Simulation summary

We ran r2SCAN, from the optical spectrum on PtCdSb (platinum cadmium antimonide) in F-43m, cubic and found that its free-carrier plasma energy is 6.14 eV.
When BaCrO3 (barium chromium oxide) in P4/mmm, tetragonal is calculated with r2SCAN+rVV10, the V/N is 11.9 Å³/atom.
We ran r2SCAN on Na2Sr2Ti4VSi2O16(PO4) in C2 and found that its V/N is 12.0 Å³/atom.
We ran r2SCAN+rVV10 on Li2PtSe2 (lithium platinum selenide) in Cmc2_1, orthorhombic and found that its V/N is 18.7 Å³/atom.
When BiThO3(IO3) in Pca2_1, orthorhombic is calculated with r2SCAN+D4, the V/N is 14.7 Å³/atom.
When Ta4PTe4 in Pmmn, orthorhombic is calculated with r2SCAN+rVV10, the density ρ is 9.46 g/cm3, the signed distance to the hull of all other phases (positive above) is 437 meV per atom, the atomisation energy per atom is 5.34 eV per atom and the D(E_F) is 0.52 per eV per atom.
When Na2BaTi2N4 (sodium barium titanium nitride) in I4_1/acd, tetragonal is calculated with an independent-particle absorption spectrum (r2SCAN, shifted to HSE06's gap), the optical birefringence at 589 nm is 0.106, the optical constant n at 589 nm is 2.52 and the computed absorption onset offset E_onset − E_g is 0.21 eV.
We ran PBE on Rb2Au3Sb (rubidium gold antimonide) in R3m, rhombohedral and found that its magnetic moment is 0.00 Bohr magnetons per atom.